Computed values

- O4SV (Cmcm, No. 63): r2SCAN+U current spin polarization along the optimal direction 0.0 %, maximal altermagnetic spin-splitting energy 0.00 eV, average altermagnetic (AM) splitting of opposite-spin bands 0.000 eV, altermagnetic (AM) stabilisation energy ΔE = min(E_non-AM) − min(E_AM) -0.9 meV per magnetic atom
- CoCrDy2O6 (P21/c, No. 14): DFT (r2SCAN) current spin polarization along the optimal direction 0.0 %, maximal altermagnetic spin-splitting energy 0.00 eV, average altermagnetic (AM) splitting of opposite-spin bands 0.000 eV
- FeO (P21/c, No. 14): r2SCAN+U current spin polarization along the optimal direction 0.0 %, maximal altermagnetic spin-splitting energy 0.00 eV, average altermagnetic (AM) splitting of opposite-spin bands 0.000 eV, altermagnetic (AM) stabilisation energy ΔE = min(E_non-AM) − min(E_AM) -18.7 meV per magnetic atom
- CoMnO6Te (P-421m, No. 113): r2SCAN+U current spin polarization along the optimal direction 0.0 %, maximal altermagnetic spin-splitting energy 0.00 eV, average altermagnetic (AM) splitting of opposite-spin bands 0.000 eV
- MnPtO4 (Fdd2): r2SCAN+U current spin polarization along the optimal direction 0.0 %, maximal altermagnetic spin-splitting energy 0.00 eV, average altermagnetic (AM) splitting of opposite-spin bands 0.000 eV, altermagnetic (AM) stabilisation energy ΔE = min(E_non-AM) − min(E_AM) -0.6 meV per magnetic atom
- MnNaSSe (Pmmn, No. 59): DFT (r2SCAN) current spin polarization along the optimal direction 0.0 %, maximal altermagnetic spin-splitting energy 0.00 eV, average altermagnetic (AM) splitting of opposite-spin bands 0.000 eV
- K2NaCoF6 (Immm): r2SCAN+U current spin polarization along the optimal direction 0.0 %, maximal altermagnetic spin-splitting energy 0.00 eV, average altermagnetic (AM) splitting of opposite-spin bands 0.000 eV
- CuO4W (P21, No. 4): DFT (r2SCAN) current spin polarization along the optimal direction 0.0 %, maximal altermagnetic spin-splitting energy 0.00 eV, average altermagnetic (AM) splitting of opposite-spin bands 0.000 eV, altermagnetic (AM) stabilisation energy ΔE = min(E_non-AM) − min(E_AM) -3.0 meV per magnetic atom
- ζ-Mn2N: DFT (r2SCAN) current spin polarization along the optimal direction 0.0 %, maximal altermagnetic spin-splitting energy 0.00 eV, average altermagnetic (AM) splitting of opposite-spin bands 0.000 eV, altermagnetic (AM) stabilisation energy ΔE = min(E_non-AM) − min(E_AM) -16.6 meV per magnetic atom
- Ca2O5V3 (P42/m, No. 84): DFT (r2SCAN) current spin polarization along the optimal direction 0.0 %, maximal altermagnetic spin-splitting energy 0.00 eV, average altermagnetic (AM) splitting of opposite-spin bands 0.000 eV, altermagnetic (AM) stabilisation energy ΔE = min(E_non-AM) − min(E_AM) -0.5 meV per magnetic atom
- CrTh2VS6 (P21/c): DFT (r2SCAN) current spin polarization along the optimal direction 0.0 %, maximal altermagnetic spin-splitting energy 0.00 eV, average altermagnetic (AM) splitting of opposite-spin bands 0.000 eV, altermagnetic (AM) stabilisation energy ΔE = min(E_non-AM) − min(E_AM) -2.2 meV per magnetic atom
- Li2O4Os (I41md, No. 109): DFT (r2SCAN) current spin polarization along the optimal direction 0.0 %, maximal altermagnetic spin-splitting energy 0.00 eV, average altermagnetic (AM) splitting of opposite-spin bands 0.000 eV
- CrO4Ru (P21/c, No. 14): r2SCAN+U current spin polarization along the optimal direction 0.0 %, maximal altermagnetic spin-splitting energy 0.00 eV, average altermagnetic (AM) splitting of opposite-spin bands 0.000 eV, altermagnetic (AM) stabilisation energy ΔE = min(E_non-AM) − min(E_AM) -28.5 meV per magnetic atom
- D8₈ Mn5Si3: DFT (r2SCAN) current spin polarization along the optimal direction 0.0 %, maximal altermagnetic spin-splitting energy 0.00 eV, average altermagnetic (AM) splitting of opposite-spin bands 0.000 eV, altermagnetic (AM) stabilisation energy ΔE = min(E_non-AM) − min(E_AM) -216.9 meV per magnetic atom
- 1:2 ordered perovskite Ba3CoNb2O9: DFT (r2SCAN) current spin polarization along the optimal direction 0.0 %, maximal altermagnetic spin-splitting energy 0.00 eV, average altermagnetic (AM) splitting of opposite-spin bands 0.000 eV
- O4RuTi (I41md, No. 109): DFT (r2SCAN) current spin polarization along the optimal direction 16 %, maximal altermagnetic spin-splitting energy 0.66 eV, average altermagnetic (AM) splitting of opposite-spin bands 0.215 eV, altermagnetic (AM) stabilisation energy ΔE = min(E_non-AM) − min(E_AM) 63.0 meV per magnetic atom
- KAg2CuO4 (P4/mmm): DFT (r2SCAN) current spin polarization along the optimal direction 0.0 %, maximal altermagnetic spin-splitting energy 0.00 eV, average altermagnetic (AM) splitting of opposite-spin bands 0.000 eV
- pyrochlore Ca2O7Ru2: DFT (r2SCAN) current spin polarization along the optimal direction 0.0 %, maximal altermagnetic spin-splitting energy 0.00 eV, average altermagnetic (AM) splitting of opposite-spin bands 0.000 eV, altermagnetic (AM) stabilisation energy ΔE = min(E_non-AM) − min(E_AM) -5.7 meV per magnetic atom
- CrNiO4 (Cmcm, No. 63): r2SCAN+U current spin polarization along the optimal direction 0.0 %, maximal altermagnetic spin-splitting energy 0.00 eV, average altermagnetic (AM) splitting of opposite-spin bands 0.000 eV, altermagnetic (AM) stabilisation energy ΔE = min(E_non-AM) − min(E_AM) -0.4 meV per magnetic atom
- H2MnNa2O (Cmc21, No. 36): DFT (r2SCAN) current spin polarization along the optimal direction 0.0 %, maximal altermagnetic spin-splitting energy 0.00 eV, average altermagnetic (AM) splitting of opposite-spin bands 0.000 eV, altermagnetic (AM) stabilisation energy ΔE = min(E_non-AM) − min(E_AM) -1.2 meV per magnetic atom
- Br3KV (P63/mmc, No. 194): r2SCAN+U+rVV10 current spin polarization along the optimal direction 0.0 %, maximal altermagnetic spin-splitting energy 0.00 eV, average altermagnetic (AM) splitting of opposite-spin bands 0.000 eV, altermagnetic (AM) stabilisation energy ΔE = min(E_non-AM) − min(E_AM) -1.1 meV per magnetic atom
- Fe2S4V (Cc, No. 9): r2SCAN+rVV10 current spin polarization along the optimal direction 0.0 %, maximal altermagnetic spin-splitting energy 0.00 eV, average altermagnetic (AM) splitting of opposite-spin bands 0.000 eV, altermagnetic (AM) stabilisation energy ΔE = min(E_non-AM) − min(E_AM) -0.8 meV per magnetic atom
- tetragonal spinel Cr2CuO4: r2SCAN+U current spin polarization along the optimal direction 0.0 %, maximal altermagnetic spin-splitting energy 0.00 eV, average altermagnetic (AM) splitting of opposite-spin bands 0.000 eV
- O3Rh (R-3c, No. 167): DFT (r2SCAN) current spin polarization along the optimal direction 0.0 %, maximal altermagnetic spin-splitting energy 0.00 eV, average altermagnetic (AM) splitting of opposite-spin bands 0.000 eV
- Ag3F8 (P21/c, No. 14): DFT (r2SCAN) current spin polarization along the optimal direction 0.0 %, maximal altermagnetic spin-splitting energy 0.00 eV, average altermagnetic (AM) splitting of opposite-spin bands 0.000 eV, altermagnetic (AM) stabilisation energy ΔE = min(E_non-AM) − min(E_AM) -1.2 meV per magnetic atom
- AlBr5Mn (C2/c, No. 15): r2SCAN+U+rVV10 current spin polarization along the optimal direction 0.0 %, maximal altermagnetic spin-splitting energy 0.00 eV, average altermagnetic (AM) splitting of opposite-spin bands 0.000 eV, altermagnetic (AM) stabilisation energy ΔE = min(E_non-AM) − min(E_AM) -0.4 meV per magnetic atom
- AsFeNiO5 (P-1, No. 2): r2SCAN+U current spin polarization along the optimal direction 0.0 %, maximal altermagnetic spin-splitting energy 0.00 eV, average altermagnetic (AM) splitting of opposite-spin bands 0.000 eV
- NaNiO2 (Cc): r2SCAN+U current spin polarization along the optimal direction 0.0 %, maximal altermagnetic spin-splitting energy 0.00 eV, average altermagnetic (AM) splitting of opposite-spin bands 0.000 eV, altermagnetic (AM) stabilisation energy ΔE = min(E_non-AM) − min(E_AM) -0.7 meV per magnetic atom
- Cr2I6Mn (Pnnm, No. 58): r2SCAN+U+rVV10 current spin polarization along the optimal direction 0.0 %, maximal altermagnetic spin-splitting energy 0.00 eV, average altermagnetic (AM) splitting of opposite-spin bands 0.000 eV, altermagnetic (AM) stabilisation energy ΔE = min(E_non-AM) − min(E_AM) -15.1 meV per magnetic atom
- Ba2Ni2O5 (I41/amd, No. 141): DFT (r2SCAN) current spin polarization along the optimal direction 0.0 %, maximal altermagnetic spin-splitting energy 0.00 eV, average altermagnetic (AM) splitting of opposite-spin bands 0.000 eV
- B2FeV2 (P4/mbm, No. 127): DFT (r2SCAN) current spin polarization along the optimal direction 0.0 %, maximal altermagnetic spin-splitting energy 0.23 eV, average altermagnetic (AM) splitting of opposite-spin bands 0.031 eV, altermagnetic (AM) stabilisation energy ΔE = min(E_non-AM) − min(E_AM) 13.3 meV per magnetic atom